In$_5$Ga$_3$Te$_2$Se$_6$ in P1, triclinic, chlorine incorporated on the selenium sublattice (Cl$_{\mathrm{Se}}$) (site 3 of 6), 1-in-12 replacement by r²SCAN+D3(BJ) => energy of substitution 0.72 eV
A15 V$_3$Ge in Pm$\bar{3}$n, cubic, rhodium incorporated on the germanium sublattice (Rh$_{\mathrm{Ge}}$), 1-in-8 replacement by GGA-PBEsol => energy of substitution 0.15 eV
InSiTe$_3$ in P$\bar{3}$1m, trigonal, aluminum incorporated on the tellurium sublattice (Al$_{\mathrm{Te}}$), 1-in-18 replacement by vdW-DF (remark: doubtful: it includes the strain energy of another functional's geometry) => energy of substitution 1.27 eV
zirconium titanium nitride ZrTi$_2$N$_3$ in P$\bar{3}$m1, trigonal, phosphorus incorporated on the nitrogen sublattice (P$_{\mathrm{N}}$) (site 4 of 4), 1-in-24 replacement by GGA-PBEsol => energy of substitution 4.34 eV
magnesium cadmium zinc selenide MgCdZnSe$_3$ in P3m1, trigonal, phosphorus incorporated on the selenium sublattice (P$_{\mathrm{Se}}$) (next to 1 Cd and 3 Mg), 1-in-12 replacement by PET-OMat-S (machine-learned potential) => energy of substitution 2.25 eV
pyrite-type SnO2 in Pa-3, Ta substituting for Sn, 1 in 8 by SevenNet-0 (machine-learned potential) => energy of substitution -3.50 eV
anti-ReO3-type sodium nitride, oxygen incorporated on the nitrogen sublattice (O$_{\mathrm{N}}$), 1-in-8 replacement by revTPSS (remark: doubtful: it includes the strain energy of another functional's geometry) => energy of substitution -4.53 eV
Ba2YZrO6 in C2/m, Cl substituting for O (5-fold site), 1 in 18 by AM05 (remark: doubtful: it includes the strain energy of another functional's geometry) => energy of substitution -0.09 eV
sphalerite (zinc(II) sulfide), tantalum incorporated on the zinc sublattice (Ta$_{\mathrm{Zn}}$), 1-in-27 replacement by GGA-PBEsol (remark: doubtful) => energy of substitution 3.39 eV
CsCrP2S7 in C2, Cl substituting for S (site 1 of 4), 1 in 28 by r²SCAN+rVV10 => energy of substitution 0.44 eV
SrSiO3 in P-1, Y substituting for Sr (site 3 of 3), 1 in 6 by SevenNet-l3i5 (machine-learned potential) => energy of substitution 0.82 eV
TbAl$_3$B$_4$O$_{12}$ in R32, rhombohedral, chlorine incorporated on the oxygen sublattice (Cl$_{\mathrm{O}}$) (site 1 of 3), 1-in-24 replacement by GGA-PBEsol => energy of substitution 6.06 eV
HfZrNi2Ge4 in P4mm, Y substituting for Zr, 1 in 4 by MACE-MPA-0 (machine-learned potential) => energy of substitution 0.19 eV
gamma-Sr$_2$GeSe$_4$, bismuth incorporated on the selenium sublattice (Bi$_{\mathrm{Se}}$) (3-fold site), 1-in-16 replacement by DFT-LDA (remark: doubtful: it includes the strain energy of another functional's geometry) => energy of substitution 2.34 eV
RuSn$_2$ intermetallic in I4/mcm, tetragonal, indium incorporated on the ruthenium sublattice (In$_{\mathrm{Ru}}$), 1-in-8 replacement by GGA-PBEsol => energy of substitution 0.56 eV
Au$_2$Cu intermetallic in I4/mmm, tetragonal, palladium incorporated on the gold sublattice (Pd$_{\mathrm{Au}}$), 1-in-18 replacement by GGA-PBEsol => energy of substitution -0.41 eV
WMoPt$_2$ intermetallic in Pm, monoclinic, rhenium incorporated on the molybdenum sublattice (Re$_{\mathrm{Mo}}$) (next to 2 Mo, 8 Pt and 2 W), 1-in-8 replacement by HSE06 hybrid DFT => energy of substitution 0.17 eV
AgIn$_5$S$_4$Se$_4$ in P$\bar{4}$2m, tetragonal, zirconium incorporated on the indium sublattice (Zr$_{\mathrm{In}}$) (next to 2 S and 2 Se), 1-in-10 replacement by r2SCAN meta-GGA => energy of substitution -1.08 eV
CaF2 in Pnma, Ti substituting for Ca, 1 in 8 by HSE06 hybrid DFT (remark: doubtful: it includes the strain energy of another functional's geometry) => energy of substitution 2.80 eV
Pd4Ag5Sn3 in P3m1, Li substituting for Ag (site 2 of 5), 1 in 20 by HSE06 hybrid DFT => energy of substitution -0.68 eV
Ba$_2$PtCuZn$_6$ intermetallic in R$\bar{3}$m, rhombohedral, cadmium incorporated on the zinc sublattice (Cd$_{\mathrm{Zn}}$), 1-in-18 replacement by HSE06 hybrid DFT => energy of substitution 0.09 eV
WC-type zirconium monotelluride, scandium incorporated on the zirconium sublattice (Sc$_{\mathrm{Zr}}$), 1-in-18 replacement by HSE06 hybrid DFT => energy of substitution -0.38 eV
HfCo$_4$Ag intermetallic in F$\bar{4}$3m, cubic, lead incorporated on the silver sublattice (Pb$_{\mathrm{Ag}}$), 1-in-4 replacement by r2SCAN meta-GGA => energy of substitution 0.32 eV
Sc$_5$GeS$_5$ in C2/m, monoclinic, nitrogen incorporated on the sulfur sublattice (N$_{\mathrm{S}}$) (site 2 of 3), 1-in-20 replacement by HSE06 hybrid DFT => energy of substitution 1.53 eV
Sr2CoZnO2Se2 in Cm, S substituting for O (next to 1 Zn), 1 in 8 by GAM (remark: doubtful: it includes the strain energy of another functional's geometry) => energy of substitution 2.04 eV
pentaniobium trisilicide in Fmmm, orthorhombic, germanium incorporated on the silicon sublattice (Ge$_{\mathrm{Si}}$) (9-fold site), 1-in-12 replacement by SevenNet-0 (machine-learned potential) => energy of substitution 0.62 eV
Mg2ZrTiN4 in P2/m, P substituting for N (next to 3 Mg, 1 Ti and 2 Zr), 1 in 16 by r2SCAN meta-GGA (remark: doubtful) => energy of substitution 3.57 eV
titanium zinc nitride Ti$_3$Zn$_3$N in Fd$\bar{3}$m, cubic, manganese incorporated on the titanium sublattice (Mn$_{\mathrm{Ti}}$), 1-in-12 replacement by r2SCAN meta-GGA => energy of substitution 1.20 eV
potassium copper sulfide KCuS in Pnma, orthorhombic, tellurium incorporated on the sulfur sublattice (Te$_{\mathrm{S}}$), 1-in-8 replacement by r2SCAN meta-GGA => energy of substitution 0.91 eV
MgHfPd2 in Fm-3m, Mn substituting for Hf, 1 in 8 by PET-OMat-S (machine-learned potential) => energy of substitution 0.88 eV
PdAu intermetallic in R$\bar{3}$m, rhombohedral, copper incorporated on the gold sublattice (Cu$_{\mathrm{Au}}$), 1-in-16 replacement by PET-OMat-S (machine-learned potential) => energy of substitution -0.04 eV
Ti$_2$Pt intermetallic in I4/mmm, tetragonal, silver incorporated on the platinum sublattice (Ag$_{\mathrm{Pt}}$), 1-in-9 replacement by MACE-MPA-0 (machine-learned potential) => energy of substitution 2.08 eV